DFT results

We ran PBEsol on Sr<sub>2</sub>Cu<sub>2</sub>O<sub>5</sub> (space group No. 55) (uniaxially strained by +1.2% along [100]) and found that its calculated band gap is 0.0 eV.
When KIrS2 (space group P-3m1) is calculated with evGW0@PBEsol, the calculated band gap is 2.1 eV.